Calculated properties

According to DFT (r2SCAN), KNi2In6Ga3 [P6/mmm, no. 191] has a formation energy of -0.25 eV/atom.
According to DFT (r2SCAN), Rb2K2BeAs2 [R-3m, no. 166] has a formation energy of -0.54 eV/atom.
At the DFT (r2SCAN) level, NaCoAs [P4/nmm, no. 129] shows a formation energy of -0.33 eV/atom.
At the DFT (r2SCAN) level, K4MgCl6 [R-3c] shows a formation energy of -2.24 eV/atom.
At the DFT (r2SCAN) level, Pd5InSi [P4/mmm] shows a formation energy of -0.61 eV/atom.
At the DFT (r2SCAN) level, InSn2Ta3O10 [P4/mmm] shows a formation energy of -2.33 eV/atom.
At the DFT (r2SCAN) level, LiHgB3O6 [P2_1/c, no. 14] shows a formation energy of -2.17 eV/atom.
At the r2SCAN+rVV10 level, Li2ThP2 [P-3m1, no. 164] shows a formation energy of -1.21 eV/atom.
At the r2SCAN+rVV10 level, NaInNb2Te4 [P-3m1, no. 164] shows a formation energy of -0.58 eV/atom.
At the DFT (r2SCAN) level, CaBN [Cmcm] shows a formation energy of -1.03 eV/atom.
At the rev-vdW-DF2 level, cubic perovskite LiBaH3 shows a formation energy of -0.60 eV/atom.
According to DFT (r2SCAN), Pd3B [Pnma] has a formation energy of -0.27 eV/atom.
At the DFT (r2SCAN) level, Ho2TiO5 [Pnma, no. 62] shows a formation energy of -3.79 eV/atom.
At the hybrid DFT (HSE06) level, Zn6SiO8 [Cm, no. 8] shows a formation energy of -1.69 eV/atom.
According to DFT (r2SCAN), Li2BaCdSb2 [P3m1, no. 156] has a formation energy of -0.85 eV/atom.
At the r2SCAN+rVV10 level, Bi2In2Se3 [R-3m] shows a formation energy of -0.46 eV/atom.
At the DFT (r2SCAN) level, MgPd2H2 [I4/mmm, no. 139] shows a formation energy of -0.27 eV/atom.
According to DFT (r2SCAN), RbLi2Sb [Pmmn, no. 59] has a formation energy of -0.69 eV/atom.
At the r2SCAN+rVV10 level, Cs2NiF6 [Fm-3m] shows a formation energy of -2.54 eV/atom.
At the hybrid DFT (HSE06) level, Na3LuTiO5 [P1] shows a formation energy of -2.64 eV/atom.
At the DFT-PBEsol level, HfTi2C [Cmmm, no. 65] shows a formation energy of -0.46 eV/atom.
At the DFT (r2SCAN) level, Li7SbS6 [R3, no. 146] shows a formation energy of -1.15 eV/atom.
At the r2SCAN+rVV10 level, RbSbBr6 [C2/c, no. 15] shows a formation energy of -0.91 eV/atom.
At the hybrid DFT (HSE06) level, MgZn2N2 [P-3m1, no. 164] shows a formation energy of -0.20 eV/atom.
At the DFT (r2SCAN) level, ZrBe5 [P6/mmm, no. 191] shows a formation energy of -0.26 eV/atom.
At the DFT (r2SCAN) level, LiHgS [I4/mmm, no. 139] shows a formation energy of -0.76 eV/atom.
At the DFT (r2SCAN) level, NaLiBeF4 [Pnma, no. 62] shows a formation energy of -3.29 eV/atom.
According to vdW-DF-cx, TiSi3Se4S4 [P-4, no. 81] has a formation energy of -0.61 eV/atom.
At the DFT (r2SCAN) level, BaIn2 [Imma] shows a formation energy of -0.66 eV/atom.
According to r2SCAN+rVV10, BaSi2Se5 [Pnma, no. 62] has a formation energy of -0.99 eV/atom.
According to r2SCAN+rVV10, CsLuCdTe3 [Cmcm, no. 63] has a formation energy of -1.25 eV/atom.
According to r2SCAN+rVV10, CsHgCl3 [P3_221, no. 154] has a formation energy of -1.50 eV/atom.